{"formula": "the gas-phase reaction Zr(NMe2)3(NiPr2) → Zr(NHiPr)(NMe2)3 + propene", "xc": "PBE0-D3(BJ)", "remark": "not checked against measurements", "enthalpy of activation, ΔH‡, at T = 298 K for one step [kJ/mol]": 267.6, "entropy of activation at 298 K and 1 bar (one step) [J/(mol K)]": -12}
{"formula": "the gas-phase protolysis MoOF4 + HN(CH3)2 → MoO(N(CH3)2)F3 + HF", "xc": "ωB97M-V//ωB97X-D3(BJ)", "remark": "this method missed its lab check on activation energies", "singlet TS enthalpy relative to isolated reactants (T = 298 K) [kJ/mol]": 21.2}